First-principles data

Within r2SCAN+rVV10, SnSi₃Ge₄ (#160) (-3.6% biaxial strain in the (10-10) plane) is found to have a DOS near EF (about ±0.2 eV) of 0.066 states/eV per atom, a strain energy of 33.67 meV atom⁻¹ and an average in-plane stress (σxx + σyy)/2 (tensile > 0) of -6.657 GPa.
ZrGe (#225) was studied in SCAN, where its DOS near EF (about ±0.2 eV) equals 0.226 states/eV per atom and its Fermi velocity averaged over the Fermi surface equals 4.898 10⁵ m/s.
Within PBEsol, TiIn (#123) (on the lattice of TiAl) is found to have a DOS near EF (about ±0.2 eV) of 0.711 states/eV per atom and a Fermi velocity averaged over the Fermi surface of 3.899 10⁵ m/s.
Within PBE, MnFePtNi (#47) is found to have a DOS near EF (about ±0.2 eV) of 1.094 states/eV per atom, a spin polarization ratio near the Fermi energy of -38.66 % and a max. atomic spin moment ms of 3.225 Bohr magnetons.
Within WC, LaN (Fm-3m) (on the lattice of HoN) is found to have a DOS near EF (about ±0.2 eV) of 0.371 states/eV per atom and a Fermi velocity averaged over the Fermi surface of 6.142 10⁵ m/s.
CdSc₂SnO₆ (#187) (on the lattice of CdIn2SnO6) was studied in r2SCAN, where its DOS near EF (about ±0.2 eV) equals 0.066 states/eV per atom.
TiSi (#65) (at 7.5 GPa) was studied in PBEsol, where its DOS near EF (about ±0.2 eV) equals 0.496 states/eV per atom.
CaCd₂S₃ (#65) (on the lattice of SrCd2S3) was studied in PBEsol, where its DOS near EF (about ±0.2 eV) equals 0.177 states/eV per atom.
Within PBEsol, MnCo₇ (#123) is found to have a DOS near EF (about ±0.2 eV) of 1.448 states/eV per atom, a spin polarization ratio near the Fermi energy of -22.03 % and a max. atomic spin moment ms of 1.713 Bohr magnetons.
Within r2SCAN, NiCu₂ (#139) (remark: doubtful) is found to have a DOS near EF (about ±0.2 eV) of 0.534 states/eV per atom.
Within r2SCAN+rVV10, Mn₂PdAu (#225) (remark: not the ground state) is found to have a DOS near EF (about ±0.2 eV) of 0.405 states/eV per atom, a Fermi velocity averaged over the Fermi surface of 9.046 10⁵ m/s, a spin polarization ratio near the Fermi energy of -28.20 % and a max. atomic spin moment ms of 4.157 Bohr magnetons.
Si₂GeSn (#156) (-1.5% uniaxial strain along [1-100]) was studied in r2SCAN, where its DOS near EF (about ±0.2 eV) equals 0.063 states/eV per atom, its strain energy equals 2.047 meV atom⁻¹ and its σ (uniaxial, tension positive) equals -1.743 GPa.